Rb<sub>31</sub>Ga(BF<sub>4</sub>)<sub>2</sub>Br<sub>24</sub>Cl<sub>6</sub> (R3m, no. 160) | derived from HSE06, and from the study of self-trapping (r2SCAN+rVV10, with the carrier's self-interaction removed), with any spin-orbit correction | calculated band gap (including any spin-orbit correction) minus the self-trapped hole level depth 1.65 eV
Dy8Si8O27 (P2/m) | derived from HSE06, and from the study of self-trapping (r2SCAN, with the carrier's self-interaction removed), with any spin-orbit correction (remark: 4f levels left out) | calculated band gap (including any spin-orbit correction) minus the self-trapped hole level depth 2.18 eV
Na<sub>2</sub>Ba<sub>2</sub>(O<sub>2</sub>)<sub>3</sub> (C2/m, no. 12) | derived from HSE06, and from the study of self-trapping (r2SCAN, with the carrier's self-interaction removed), with any spin-orbit correction | calculated band gap (including any spin-orbit correction) minus the self-trapped hole level depth 1.82 eV
Y<sub>2</sub>S<sub>3</sub> (R-3c, no. 167) | derived from HSE06, and from the study of self-trapping (r2SCAN, with the carrier's self-interaction removed), with any spin-orbit correction | calculated band gap (including any spin-orbit correction) minus the self-trapped hole level depth 2.94 eV
K<sub>19</sub>BaO(CN<sub>2</sub>)<sub>8</sub>F<sub>3</sub> (Cm, no. 8) | derived from HSE06, and from the study of self-trapping (r2SCAN+rVV10, with the carrier's self-interaction removed), with any spin-orbit correction | calculated band gap (including any spin-orbit correction) minus the self-trapped hole level depth 2.39 eV
NaAgAl<sub>2</sub>F<sub>8</sub> (Amm2, no. 38) | derived from HSE06, and from the study of self-trapping (r2SCAN, with the carrier's self-interaction removed), with any spin-orbit correction | calculated band gap (including any spin-orbit correction) minus the self-trapped hole level depth 1.64 eV
Zn(NH<sub>2</sub>)<sub>2</sub> (I-42d, no. 122) | derived from HSE06, and from the study of self-trapping (r2SCAN, with the carrier's self-interaction removed), with any spin-orbit correction | calculated band gap (including any spin-orbit correction) minus the self-trapped hole level depth 2.41 eV
RbNa6Zn8InF24 (R3) | derived from HSE06, and from the study of self-trapping (r2SCAN+rVV10, with the carrier's self-interaction removed), with any spin-orbit correction | calculated band gap (including any spin-orbit correction) minus the self-trapped hole level depth 1.25 eV
K2Ti2O5 (C2/m) | derived from HSE06, and from the study of self-trapping (r2SCAN, with the carrier's self-interaction removed), with any spin-orbit correction | calculated band gap (including any spin-orbit correction) minus the self-trapped hole level depth 3.22 eV